Simulation summary

| formula | space group | method | result |
|---|---|---|---|
| Pu2N2F | C2/m | r²SCAN | mean Bader basin volume (Pu) 18.5 Å³; mean Bader basin volume (N) 13.9 Å³; mean Bader basin volume (F) 12.3 Å³ |
| AlSmGe | I41md | r²SCAN | interband ε2 (0.5 eV) 60; interband ε2 (0.75 eV) 55; interband ε2 (1 eV) 44; interband ε2 (1.25 eV) 28; interband ε2 (1.5 eV) 25; interband ε2 (2 eV) 21 |
| MoAmEu2O6 | P-1 | r2SCAN+U | site moments (Eu) 6.45 μB; site moments (Am) 5.12 μB; site moments (Mo) 1.18 μB |
| Sn6In5 | C2/m | r²SCAN | interband ε2 (0.5 eV) 153; interband ε2 (0.75 eV) 121; interband ε2 (1 eV) 82; interband ε2 (1.25 eV) 67; interband ε2 (1.5 eV) 49; interband ε2 (2 eV) 28 |
| GaIrNb6 | Pm-3 | r²SCAN | electrons per atom (filled shells, Nb 4d) 4.2; band centre from the Fermi level (filled shells, Nb 4d) -2.28 eV; electrons per atom (filled shells, Ir 5d) 7.7; band centre from the Fermi level (filled shells, Ir 5d) -3.68 eV; electrons per atom (filled shells, Ga 4s) 1.0; band centre from the Fermi level (filled shells, Ga 4s) -7.34 eV |
| TiCoPd | C2/m | r²SCAN | nearest neighbours (Co–Co) 2.45 Å; nearest neighbours (Ti–Co) 2.50 Å; nearest neighbours (Ti–Pd) 2.67 Å |
| C4H13N3NiO6V2 | P-1 | r2SCAN+rVV10 | energy above hull 78 meV/atom; cohesive energy 4.57 eV/atom; density 2.20 g/cm³ |
| Tl2CsBr4 | Cmcm | r2SCAN+rVV10 | volume 36.2 Å³/atom |
| Pt2As | P63/mmc | r²SCAN | plasma frequency 5.11 eV; rms Fermi velocity 7.41 ×10⁵ m/s; resistivity times mean free path 14.8 ×10⁻¹⁶ Ω m²; lowest plasma frequency 5.09 eV; highest plasma frequency 5.11 eV; resistivity times mean free path along best axis 14.3 ×10⁻¹⁶ Ω m² |
| Zn4Co | I4/mmm | r²SCAN | interband ε2 (0.5 eV) 68; interband ε2 (0.75 eV) 50; interband ε2 (1 eV) 39; interband ε2 (1.25 eV) 41; interband ε2 (1.5 eV) 33; interband ε2 (2 eV) 23 |
| L12 AuAg3 | Pm-3m | r²SCAN | permittivity at 633 nm (ε1) -17; permittivity at 633 nm (ε2) 1.8 |
| La12GeSi6 | Im-3 | r²SCAN | mean Bader charge (La) 0.96 e; mean Bader charge (Ge) -2.08 e; mean Bader charge (Si) -1.49 e |
| scandium(III) sulfide (Sc2S3) | R-3m | r2SCAN+rVV10 | nearest neighbours (Sc–S) 2.47 Å |
| Zn3Y | Cmcm | r²SCAN | interband ε2 (3 eV) 14; interband ε2 (5 eV) 7.2 |
| MgMn2AlGe2 | P4mm | r²SCAN | interband ε2 (3 eV) 15; interband ε2 (5 eV) 12 |
| Rb2Tl2CdF6 | C2/m | r2SCAN + spin-orbit coupling | valence spin splitting 0.00 meV; valence spin splitting coefficient α 0.00 eV Å; conduction spin splitting 0.00 meV; conduction spin splitting coefficient α 0.00 eV Å |
| Al3AuHf4 | Pmm2 | r²SCAN | mean interband ε2 from 800 to 2500 nm 27 |
| Ba2Pt4Sn3Bi | P-4m2 | r²SCAN | mean Bader basin volume (Ba) 25.7 Å³; mean Bader basin volume (Pt) 27.0 Å³; mean Bader basin volume (Sn) 21.5 Å³; mean Bader basin volume (Bi) 24.9 Å³ |
| MoTl2Cl2F4 | C2/m | r2SCAN+U shifted to the HSE06 gap | calculated onset above band gap 1.65 eV; onset of direct absorption at 10 per μm 4.94 eV; direct absorption at 589 nm 0.00 per μm; efficiency of an ideal solar cell 0.5 μm thick by direct absorption 2.1 % |
| C6H10NNaO9S | P-1 | r2SCAN + spin-orbit coupling | valence spin splitting 0.00 meV; valence spin splitting coefficient α 0.00 eV Å; conduction spin splitting 0.00 meV; conduction spin splitting coefficient α 0.00 eV Å |
| YICl2 | C2/m | r2SCAN + spin-orbit coupling | valence spin splitting 0.00 meV; valence spin splitting coefficient α 0.00 eV Å; conduction spin splitting 0.00 meV; conduction spin splitting coefficient α 0.00 eV Å |
| CuBiKBr6 | C2 | r2SCAN+U+rVV10 | energy above hull 55 meV/atom; density 4.38 g/cm³; formation energy with spin-orbit coupling -0.877 eV/atom |
| SrAsF5 | Pbcm | r²SCAN | elastic constant (C44) 34.6 GPa; elastic constant (C55) 29.1 GPa; elastic constant (C66) 13.1 GPa |
| AuCuPd2Sc4 | R-3m | r²SCAN | absorption of a small sphere in water (400 to 700 nm) 29 μm²/μm³; absorption of a small sphere in water (700 to 1350 nm) 7.3 μm²/μm³ |